Computed values

When the reaction Hf(MeCp)2Me(OMe) → Hf(MeCp)2(OMe)* + Me* (Hf(MeCp)2Me(OMe) = methoxo(methyl)bis(methylcyclopentadienyl)hafnium) at a full inhibitor layer of butanal (bound by butanal → C4H7O* + ½ H2; 4.0 per nm²) on clean tungsten (110) surface (1.48 nm² cell) is calculated with r2SCAN+rVV10 (remark: an unconfirmed saddle), the d(Hf–C) of the reacting pair at the TS is 2.85 Å and the d(C–W) of the reacting pair at the TS is 2.55 Å.